DFT results

Q: What does GGA-PBEsol give for Ba5N2S2 (C2/m)?
A: The electron effective mass is 0.35 electron masses.

Q: What does GGA-PBEsol give for In2GaAl3Sb6 (P-4m2)?
A: The electron effective mass is 0.04 electron masses.

Task: estimate the r2SCAN+D3(BJ)-ATM result for tetragonal AsO$_{5}$Ta (P4/n).
Answer: electron effective mass 0.67 electron masses

Task: estimate the MVS result for orthorhombic ordered Mg$_{0.5}$Cd$_{0.5}$O (Pmmn).
Answer: electron effective mass 0.27 electron masses

Task: estimate the GGA-PBEsol result for CsKTe (F-43m).
Answer: electron effective mass 0.31 electron masses

Task: estimate the GGA-PBEsol result for BaPb3S4 (Cmmm) (remark: doubtful).
Answer: electron effective mass 0.16 electron masses

Task: estimate the HSE result for monoclinic Ge$_{4}$O$_{9}$Sn (C2).
Answer: electron effective mass 1.14 electron masses

Q: What does HLE17 give for monoclinic AlCa$_{2}$GeP (P2$_{1}$/m)?
A: The electron effective mass is 0.32 electron masses.

Q: What does r²SCAN give for tetragonal BeCdS$_{4}$Zn$_{2}$ (I$\bar{4}$2m)?
A: The electron effective mass is 0.23 electron masses.

Task: estimate the r²SCAN result for tetragonal In$_{2}$S$_{2}$Se (I4$_{1}$md).
Answer: electron effective mass 0.28 electron masses

Q: What does r2SCAN+D3(BJ) give for monoclinic Ga$_{2}$In$_{2}$S$_{5}$Te (Cm)?
A: The electron effective mass is 0.23 electron masses.

Q: What does GGA-PBEsol give for Mg3SSeTe (Imm2)?
A: The electron effective mass is 0.21 electron masses.

Q: What does r²SCAN give for HfRhBi (F-43m)?
A: The electron effective mass is 0.16 electron masses.

Q: What does TASK give for CaBePH (P3m1)?
A: The electron effective mass is 0.51 electron masses.

Task: estimate the r²SCAN result for orthorhombic BeHg$_{2}$S$_{3}$ (Imm2).
Answer: electron effective mass 0.13 electron masses

Q: What does AK13 give for ZnGa2S2Te2 (C2)?
A: The electron effective mass is 0.36 electron masses.